Simulation summary

zinc-blende AlAs (F-43m), substitutional C impurity at the As site paired with a substitutional Te impurity at the As site, charge 0, Cs symmetry, local vibrational mode: the 3rd highest of 13 found about its light atoms, mainly a stretch of Al-C / DFT (r2SCAN) (remark: further local modes may be missing) / share of the mode's kinetic energy (on the defect's C) 0.82 / share of the mode's kinetic energy (on an Al 2.03 Å from the defect's C) 0.12 / angle of the motion from a ⟨111⟩ direction (for the defect's C) 1 degrees
ordered GeSe0.25S0.75 (P-1), Ni interstitial, an ordered alloy / r2SCAN+rVV10 (remark: a lower state may be missing) / unpaired electrons (charge +1) 1 / unpaired electrons (charge 0) 0.0 / unpaired electrons (charge -2) 0.0 / local moment on the Ni atom (charge +1, in its PAW sphere) 0.53 μB